DFT results

According to RPBE at r2SCAN's lattice, the La_Hf–C_O pair in ordered Hf0.5Zr0.5O2 (space group Pc, #7) (polar ortho. phase, Hf and Zr (001) planes stacked alternately, O site of coordination number 4, net charge -1, C1 defect symmetry) has a C–O bond length at the defect of 1.556 Å.
At the DFT (r2SCAN) level, the F_O–C_O pair in o-HfO2 (space group Pca2_1, #29) (defect charge +1, O site with CN = 3, C1 point symmetry) (remark: the structure may be metastable in r2SCAN) shows a C–O bond length at the defect (96-site supercell, single k-point) of 1.626 Å, a ⟨d(F–Hf)⟩ (defect F, 2 neighbors, 96-site cell, 1 k-point) of 2.174 Å and a net spin magnetic moment of 0 μB.
At the r2SCAN+rVV10 level, a C atom (in CO; bonded to O, and to 4 Ta of the surface) of the adsorbed product of the step W(CO)5* → W(CO)4* + CO* (earlier: W(CO)6 dissociates at its bond to CO) on bare Ta(110) (coverage 0.81 per nm²) (remark: the product may have lower forms) shows a d(C–O) of 1.34 Å, a shortest adsorbate–surface C–Ta distance of 2.01 Å, a distance from C to the farthest surface Ta atom bonded to it of 2.48 Å and a height h above the top non-H atom of the adsorbate-free slab of 1.1 Å.
According to r2SCAN+rVV10, a C atom (in a molecule with no bond to the surface; bonded to O and 3 C; one of 4 alike) of intact adsorbed Hf(OtBu)4 on surface-hydroxylated (0001) α-Al2O3 (areal density of bridging OH = 15.3 nm⁻²) (surface coverage 0.73 nm⁻²) has a d(C–O) of 1.41 Å, an internuclear distance of the carbon-carbon bond of 1.53 Å and a height h above the top non-H atom of the adsorbate-free slab of 4.0 Å.
According to PBEsol at r2SCAN's lattice, the Ti_In–C_O pair in c-In2O3 (charge state +2, C1 symmetry) has a C–O bond length at the defect of 1.372 Å.
According to r2SCAN+rVV10, a C atom (in C6H5CoO; bonded to O and Co) of the adsorbed product of the step CoCp(CO)2 → Co(C5H5)(CO)* + CO* on bare (111)-oriented aluminum surface (surface coverage 0.91 nm⁻²) (remark: the product may have lower forms) has a d(C–O) of 1.17 Å, a d(C–Co) of 1.70 Å and a height h above the top non-H atom of the adsorbate-free slab of 2.3 Å.